{"formula": "Ta2Nb3V", "sg": "R-3m, No. 166", "xc": "LDA", "remark": "doubtful: it includes the strain energy of another functional's geometry", "mixing energy relative to TaV2 and TaNb2 in the Fd-3m structure [meV/atom]": 21.23}